Formula & System & Method & Remark & Highest temperature of the ALD window, scanned from 50 to 400 °C [°C] \\
\hline
deposition of rhodium on Rh(111) by thermal ALD cycles of cyclopentadienyl(1,5-cyclooctadiene)rhodium/O3/H2 & doses: 10 Pa for 2 s then 100 Pa for 10 s then 100 Pa for 10 s, with 5 s purges, cod: 1,5-cyclooctadiene & a mean-field microkinetic model on rev-vdW-DF2 (worse than guessing on published processes) & this model missed its lab check; the model has no sink for the precursor's carbon, so any that stays limits growth; no sign that the precursor is stable; the precursor may go on decomposing, so the real window may end far lower; the film may be impure & 400 \\
Ru(C6H6)(chd)/purge/N2H4/purge cycle for thermal Ru ALD on Ru(0001) & doses: 10 Pa for 2 s then 100 Pa for 10 s, with 5 s purges, chd: 1,3-cyclohexadiene & a mean-field microkinetic model on r2SCAN+rVV10//rev-vdW-DF2 (worse than guessing on published processes) & this model missed its lab check; the model has no sink for the precursor's carbon, so any that stays limits growth; no sign that the precursor is stable; near this end, growth that counts as self-limited may still rise with the dose & 400 \\